formula & space group & case & theory & remark & result \\
\hline
reaction Al(Me-amd)* → Al* + Me-amd* on Al-terminated θ-CuAl2(001) precovered with 8.2 N per nm² & - & 1.46 nm² cell, Me-amd: N,N'-dimethylacetamidinate & harmonic transition-state theory on rev-vdW-DF2 & this method missed its lab check on clean surfaces' barriers; the surface itself rearranges; the saddle has no imaginary mode on a rigid slab; the search may have missed a lower arrangement of the layer; may include a further rebuilding of the surface; the barrier may be too low, as DFT didn't follow the whole path; DFT didn't follow the whole path & log10 k$_{fwd}$ (s⁻¹) at 200 °C -1.7; log10 k$_{fwd}$ (s⁻¹) at 300 °C 0.4; log10 k$_{fwd}$ (s⁻¹) at 400 °C 1.9 \\
monoclinic HfO$_2$ & - & carbon substitutional on oxygen, 3-coordinate O site, mean O–Hf bond length 2.08 Å, spin-only moments 0 μB (charge +6) and 1 μB (charge +5) & HISS & it has rearranged away from the named sites; one charge is never the lowest (negative U); an unsure charge correction; such values missed their lab check & reorganization energy in charge state +6, from the optimized geometry of charge state +5 2.34 eV; dimensionless Huang–Rhys coupling constant S for the defect relaxing in charge state +6 from its charge +5 geometry 56; effective mode energy in charge state +6, one-dimensional +6/+5 configuration coordinate 39 meV; reorganization energy in charge state +5, from the optimized geometry of charge state +6 1.85 eV; dimensionless Huang–Rhys coupling constant S for the defect relaxing in charge state +5 from its charge +6 geometry 40; effective mode energy in charge state +5, one-dimensional +6/+5 configuration coordinate 43 meV \\
amorphous SiO2 with 4.1 OH per nm² & - & C atom (bonded to H and 2 C; one of 4 alike) of intact adsorbed MgCp2, coverage 0.69 per nm² & PBEsol ΔSCF on r2SCAN+rVV10 geometries & its lab check passed, but had no case like this; one small patch, and a learned potential made the glass; the surface is metastable, as it has a lower form; partly dissociated, with a bond stretched by over 18% & BE(C 1s) relative to E$_{vac}$ of the surface prior to adsorption (single-line experimental calibration) 288.83 eV \\
gaseous Se(NMe2)2 & - & name: bis(dimethylamido)selenium & ωB97M-V//ωB97X-D3(BJ) & not checked against measurements & vertical ionization energy 8.08 eV; adiabatic ionization potential 7.26 eV \\
aqueous conversion of [Ni(SO4)(OH)(H2O)4]⁻ (octahedral, triplet, ligand bound by 1 sulfuryl O) to [Ni(SO4)(OH)(H2O)3]⁻ (square pyramidal, triplet, ligand bound by 1 sulfuryl O) & - & balanced by liquid water; ligand, in any protonation state: sulfate & LC-ωPBE-D3(BJ)/SMD//B3LYP-D4 with no outer waters & not checked against measurements & standard Gibbs energy change (ΔG°, 25 °C) 1.2 kJ mol⁻¹ \\
Ba & #225 & - & DFT (r2SCAN) & the lattice has imaginary phonons at 295 K in one or more functionals & unit cell dimension a 6.450 angstrom \\
gas-phase dissociative ionization e⁻ + MoEtCl → MoCl⁺ + C2H5 + 2 e⁻ & - & - & PBE0-D3(BJ)//ωB97X-D3(BJ) & not checked against measurements & minimum energy thermochemically required for the reaction at 0 K 10.59 eV \\
BNi$_3$ & #62 & DFT-r2SCAN optimised structure, c$_0$ < a$_0$ < b$_0$ & hybrid DFT (HSE06) & - & G/A (ballistic) across (111) 0.710 ×10¹⁵ S/m² \\
(0001)-oriented α-Al$_2$O$_3$ with a hydroxylated surface (15.3 bridging OH sites/nm²) & - & band of the O-H stretch of hydrogen-bonded OH bonded to two Al (the higher in wavenumber of 2 such; one mode per cell) at the reacting site after the step O-H* + SiMe3(NMe2) → O-SiMe3* + HNMe2, in-plane cell area of 1.4 nm² & DFT (PBEsol) & such values missed their lab check in r2SCAN+rVV10; the product may have lower forms & ν̃_harm 3562 cm-1 \\
the gas-phase dissociative ionization e⁻ + Mo(OH)4 → Mo(OH)3⁺ + OH + 2 e⁻ & - & - & B2GP-PLYP-D3(BJ)//ωB97X-D3(BJ) & not checked against measurements; a ground state's spin is unsure & minimum energy thermochemically required for the reaction at 0 K 11.04 eV \\
individual Au adatom on monolayer graphene & - & - & transition-state theory on r2SCAN+rVV10 & this method missed its lab check on barriers; only a scale, as the barrier is under 3 kT & jump rate per path along the easiest diffusion direction at 25 °C 2e+11 s⁻¹; jump rate per path along the easiest diffusion direction at 100 °C 2.5e+11 s⁻¹; jump rate per path along the easiest diffusion direction at 250 °C 3.2e+11 s⁻¹; jump rate per path along the easiest diffusion direction at 400 °C 3.7e+11 s⁻¹ \\
bare Ru(0001) & - & reaction Ru(dmbd)(CO)3 → C9H9O3Ru* + H* (by C-H scission; Ru(dmbd)(CO)3 = tricarbonyl(2,3-dimethylbutadiene)ruthenium) at a full inhibitor layer of 3-hexyne (bound by hexyne → C6H9* + ½ H2; 3.2 per nm²), less one molecule per cell,, 1.57 nm² cell & rev-vdW-DF2//r2SCAN+rVV10 & not checked against measurements & transition-state energy relative to the separated reactants 1.00 eV; activation energy E$_a$ referenced to the adsorbed state 1.46 eV; ΔE$_{TS}$, inhibited minus uninhibited surface, each at its best site 4.18 eV \\
reaction H2* → 2 H* on Mo(110) precovered with 2.3 PhEt per nm² & - & 1.75 nm² cell, PhEt: ethylbenzene & RPBE//rev-vdW-DF2 & it may split as it lands & forward activation barrier from the adsorbed reactant 0.02 eV \\
CTa & #225 & randomly distributed Al_Ta substitutional defects, Ta-site fraction 24%, overall site fraction 12.0/100 & DFT (PBEsol) & - & root mean square deviation (RMSD) of atomic positions from the lattice sites 0.04 angstrom; largest principal strain against the perfect crystal at equal volume (in any cell, uncertain by up to 2 points) 0.1 % \\
gas-phase reaction Si(NEt2)4 + H2S → Si(NEt2)3(SH) + HNEt2 & - & - & ωB97M(2)//PBE0-D3(BJ) & not checked against measurements; the barrier from the reactants' complex may be much higher & single-step enthalpy barrier at 298 K from separated reactants 177.7 kJ mol⁻¹ \\
Si & - & arsenic–platinum complex (As$_{Si}$–Pt$_{Si}$), charge 0, spin 1/2, about Cs symmetry, nucleus: Si with 1 Pt at 2.31 Å and 3 Si at 2.33 to 2.39 Å, 2.31 Å from the atom with the most spin & PBEsol on HSE06 geometries & - & site spin magnetisation (Voronoi-cell integration) 0.021 electrons \\
gas-phase ion-pair formation e⁻ + P(tBu) → P⁻ + tBu⁺ + e⁻ & - & - & PBE0-D3(BJ)//ωB97X-D3(BJ) & not checked against measurements & minimum energy thermochemically required for the reaction at 0 K 8.37 eV \\
clean Pt(111) & - & one impact of a neutral 6.8 eV Xe atom, incident axis tilted 30° from the surface normal, two top-layer Pt atoms 1.38 and 1.12 Å off axis, slab T = 0 K, depth from the top host atom (+ below, − above) & r2SCAN molecular dynamics & one trajectory, not a mean & potential energy gained by the system at time 370.7 fs 1.16 eV \\
amorphous In-Ga-Zn oxide (In:Ga:Zn = 4:2:3) & - & O atom (bonded to 2 In, 1 Ga and 1 Zn; 2.23 Å from the defect) at an O vacancy holding two H (charge +2; as one H on metal and a hydroxyl; the missing O was bonded to 2 In and 2 Ga; nearest metals Ga at 1.8 Å, Ga at 2.2 Å, In at 2.4 Å, In at 2.5 Å and Zn at 3.5 Å) & DFT (r2SCAN) & not checked against measurements; a learned potential made the glass; without the cell's charged background, about 0.2 eV higher per unit of positive charge; with the core hole its sign may differ & initial-state ΔBE(O 1s) vs. the O mean in the defect-free film 0.74 eV; O 1s binding energy shift without final-state effects, relative to the same atom in the absence of the defect 0.61 eV \\
rhombohedral perovskite AlLaO$_3$ & - & hydrogen interstitial, charge state +1, C1 symmetry & DFT (r2SCAN) & - & H–O bond length at the defect 0.981 angstrom; H...O separation between the hydrogen of the defect and the closest acceptor it points towards 1.721 angstrom; total spin moment m$_{spin}$ 0 μB \\
cristobalite-like GeSe$_2$ & #122 & carbon substitutional on selenium & DD-RSH-CAM & - & full width at half maximum of the emission band at 300 K for hole capture at charge -2 0.37 eV \\
Ir_W substitutional defect in amorphous W$_2$N & - & average over sites & PBEsol on r2SCAN geometries & not checked against measurements; a learned potential made the glass; some hops end in hardly any well; sites were chosen for an easy hop of the host's atom & activation barrier for a jump into an adjacent vacant W site 1.60 eV \\
Ru$_{50}$Ta$_{50}$ (amorphous) & - & spin-unpolarized & DFT (r2SCAN) & not checked against measurements; a learned potential made the glass; rough, from one cell & bulk modulus 250 GPa \\
gas-phase dissociative electron attachment e⁻ + AlEt3 → AlEt2⁻ + C2H5 & - & - & r2SCAN-D4//ωB97X-D3(BJ) & not checked against measurements & minimum energy thermochemically required for the reaction at 0 K 2.12 eV \\
the gas-phase dissociative ionization e⁻ + IrF2 → IrF + F⁺ + 2 e⁻ & - & - & CCSD(T)//ωB97X-D3(BJ) & not checked against measurements & minimum energy thermochemically required for the reaction at 0 K 22.20 eV \\
α-quartz GeO$_2$ & #152 & boron substitutional on germanium, charge +1, spin 1, about C1 symmetry, nucleus: O with 2 Ge at 1.73 to 1.75 Å, 4.74 Å from the atom with the most spin & hybrid DFT (HSE06) & a lower, rearranged state exists & smallest-magnitude principal value of the ¹⁷O hyperfine tensor 3.57 MHz; ¹⁷O A-tensor eigenvalue of intermediate magnitude 3.63 MHz; ¹⁷O A-tensor eigenvalue of largest magnitude -5.62 MHz; core-polarization contribution to the ¹⁷O isotropic hyperfine coupling constant 2.50 MHz \\
MnP-type PtSi(010) with one adsorbed H atom per cell & - & 134 Å² surface cell & PBEsol + Boltzmann transport & the same calculation in r2SCAN missed its lab check on pure metals & degree of diffuse electron scattering, 1 - p (0 when purely specular) 0.545; ⟨Δρ·d⟩ per surface, average over current directions, thick film 16.30 μΩ cm nm; thickness-normalised excess resistivity Δρ·d for one surface of a thick film, current in the [100] direction 18.03 μΩ cm nm; thickness-normalised excess resistivity Δρ·d for one surface of a thick film, current in the [001] direction 14.65 μΩ cm nm; diffuse scattering cross-section per defect, σ$_{diff}$ 33.7 Å²; rise in ρd above the clean-surface value, normalised to one defect per nm² 10.08 μΩ cm nm \\
Nb & #229 & free-standing [110] NW (diameter 1.34 nm), periodic cell of 36 atoms, current parallel to the wire, at 300 K & RPBE on rescaled r2SCAN geometries & not checked against measurements; functionals differ widely on its moments; the k-mesh may miscount a channel & ballistic Landauer conductance 12.1 G₀; ballistic conductance per unit area 0.660 ×10¹⁵ S/m²; Sharvin conductance per unit area relative to the bulk value 0.360; conductivity ratio σ/σ$_{bulk}$ assuming equal, constant relaxation times 0.140; percentage of ballistic conductance carried by majority-spin electrons 50 % \\
InGaZnO$_4$ in a low-density amorphous state at 5.53 g/cm³ & - & O atom (bonded to 4 In; 3.57 Å from the defect) at interstitial H (charge -1; as a hydroxyl; nearest metals In at 2.6 Å, In at 2.7 Å, In at 2.9 Å, Ga at 3.1 Å and In at 3.3 Å) & LAK on r2SCAN geometries & such values missed their lab check; a learned potential made the glass; metals trap two of the electrons, and in HSE06 such forms are almost never as stable as charge +1 & ¹⁷O quadrupolar coupling constant C_Q 3.44 MHz \\
an isolated pair of neutral Mg and V atoms & - & lowest electronic state found, spin-unrestricted & scalar-relativistic r2SCAN & spin-contaminated, so the true ground state's may differ & net number of unpaired spins at a separation of 1.5 Å 5; net number of unpaired spins at a separation of 1.6 Å 5; net number of unpaired spins at a separation of 1.8 Å 5; net number of unpaired spins at a separation of 2 Å 5 \\
peroxide defect (q = +2) formed by hole self-trapping in amorphous In-Ga oxide with In:Ga = 1:2 & - & localized within a few Å of an O site at the valence band maximum, originally coordinated by one Ga (1.87 Å) and two In (2.02, 2.05 Å) & HSE06 (relaxed in HSE06) & a learned potential made the glass; not checked against measurements, and a related check on crystals missed; one site in one model & effective U of the defect -1.10 eV \\
SiCl2I2 adsorbed on Si-terminated C54-TiSi2(111) & - & - & detailed balance with unit sticking on optB88-vdW//rev-vdW-DF2 & the same calculation in rev-vdW-DF2 missed its lab check on binding energies & log10 of the desorption rate constant in s⁻¹ at 200 °C 10.5; log10 of the desorption rate constant in s⁻¹ at 300 °C 11.6; log10 of the desorption rate constant in s⁻¹ at 400 °C 12.3 \\